Q: What does DFT (r2SCAN) give for Tl3Sc5O12 (R-3)?
A: The magnetic moment is 0.00 μB/atom.

Task: estimate the r2SCAN+U result for CuMo2O6 (Amm2).
Answer: density 5.09 g/cm³, energy above competing phases 89 meV/atom and states at Fermi level 0.11 per eV per atom

Q: What does G0W0 from r2SCAN give for Sr5Si2N6 (C2/c) (start: r²SCAN)?
A: The least direct gap by G0W0 from r2SCAN is 2.94 eV and the excess of the least direct gap over the band gap by G0W0 from r2SCAN is 0.17 eV.

Task: estimate the DFT (r2SCAN) result for a (10-10) slab of Ba3Ta6Si4O26 (P-62m).
Answer: surface energy 1.15 J/m2